DFT results

ωB97M-V//ωB97X-D3(BJ) gives gaseous Mg(SiMe3)Cl (name: chloro(trimethylsilyl)magnesium) a contribution of silicon 3p atomic orbitals to the molecular orbital that loses an electron on vertical ionization of 46 %, a contribution of magnesium 3s atomic orbitals to the molecular orbital that loses an electron on vertical ionization of 17 %, a contribution of carbon 2p atomic orbitals to the molecular orbital that loses an electron on vertical ionization of 10 %, a contribution of hydrogen 1s atomic orbitals to the molecular orbital that loses an electron on vertical ionization of 9 %, a contribution of chlorine 3p atomic orbitals to the molecular orbital that loses an electron on vertical ionization of 7 % and a contribution of silicon 3s atomic orbitals to the molecular orbital that loses an electron on vertical ionization of 4 %.